compound; symmetry; case; theory; remark; result
La₄ZnCdAs₈; I4̄2m, tetragonal; [100] axis strained uniaxially by +1%; r2SCAN meta-GGA; -; "density of states within about 0.4 eV of the Fermi energy 0.240 states/eV per atom; E_strain 0.946 meV per atom; uniaxial stress (tension positive) 1.220 GPa"
Mg₂RuAl; P6₃/mmc, hexagonal; -; DFT (PBEsol); -; mean atomic volume 17.4 Å³ per atom
NiAg2Mn2O6; R3; -; SevenNet-0 (machine-learned potential); -; mean atomic volume 12.0 Å³ per atom
CuLi₈; I4/mmm, tetragonal; -; PET-OMat-S (machine-learned potential); without LO-TO splitting; ω_max(Γ) 369 cm^-1
AgTlCoCl4; I-4; spins parallel; HSE06 hybrid DFT; -; calculated electronic band gap 3.77 eV
AuPbAs; P213; -; WC; -; density of states within about 0.4 eV of the Fermi energy 0.485 states/eV per atom
KGaSiS₄; I4̄, tetragonal; -; r2SCAN meta-GGA; -; enthalpy of formation -1.02 eV atom⁻¹
Sr₂BiSbO₂Te₃; Cm, monoclinic; -; r2SCAN meta-GGA; doubtful; hole effective mass (harmonic mean over directions) 0.358 m₀
SbOI; P4/nmm, tetragonal; -; r²SCAN+D3(BJ); -; mean atomic volume 23.0 Å³ per atom
TaLi₅Zn₄; P4/mmm, tetragonal; -; vdW-DF-cx; doubtful; density of states within about 0.2 eV of the Fermi energy 0.465 states/eV per atom
CrB-type YGe; Cmcm, orthorhombic; -; AM05; doubtful: it includes the strain energy of another functional's geometry; enthalpy of formation -0.95 eV atom⁻¹
BaMg₂AgSi; I4mm, tetragonal; -; DFT (PBEsol); -; mean atomic volume 24.4 Å³ per atom
Li2CN2; I4/mmm; +1% biaxial strain in the (001) plane; PET-OMat-S (machine-learned potential); -; "E_strain 0.500 meV per atom; mean in-plane stress σ∥ (positive = tensile) 0.657 GPa"
FeI₃; P6₃/mcm, hexagonal; keeping the RuI₃ lattice; SCAN; -; "spin polarisation in the vicinity of the Fermi level -6.86 %; largest atomic spin magnetic moment 3.669 μ_B"
NbCr₃Al₂C₂; P3m1, trigonal; -; PET-MAD-S 1.6 (machine-learned potential); -; mean atomic volume 11.9 Å³ per atom
MgGa₆Al; P4/mmm, tetragonal; at a pressure of 7.5 GPa; DFT (PBEsol); -; mean atomic volume 15.8 Å³ per atom
Zr₂V₂B₃; C2/m, monoclinic; -; r2SCAN meta-GGA; -; mean atomic volume 13.7 Å³ per atom
Bi₂MnAlO₆; P4/mmm, tetragonal; -; PBEsol+SOC; -; net magnetization 0.35 μB/atom
LiAg₂Cl₃; Fmmm, orthorhombic; -; revTPSS; -; "strong-absorption edge at α = 10 × 10⁴ cm⁻¹ 3.539 eV; reflectance at 589 nm 14.13 %; real refractive index (589 nm) 2.205; extinction coefficient κ (λ = 589 nm) 0.000; real refractive index (193 nm) 2.007; extinction coefficient κ (λ = 193 nm) 0.776"
NiPtSn₈; C222, orthorhombic; -; MGGAC; -; density of states within about 0.2 eV of the Fermi energy 0.355 states/eV per atom
AgGaSTe; P3m1, trigonal; -; rev-vdW-DF2; -; mean atomic volume 23.6 Å³ per atom
ScPt3Ge; P4mm; on the lattice of YPt3Ge; r2SCAN meta-GGA; -; calculated electronic band gap 0.00 eV
K2RbAsF6; Fm-3m; -; G0W0+BSE; -; "lowest direct exciton binding energy 1.803 eV; spectral position of the lowest-energy bright exciton 4.532 eV; strong-absorption edge at α = 10 × 10⁴ cm⁻¹ 4.334 eV; reflectance at 589 nm 4.782 %; real refractive index (589 nm) 1.560"
BaHfNb₂O₈; P3̄m1, trigonal; -; CHGNet 0.3.0 (machine-learned potential); without LO-TO splitting; ω_max(Γ) 897 cm^-1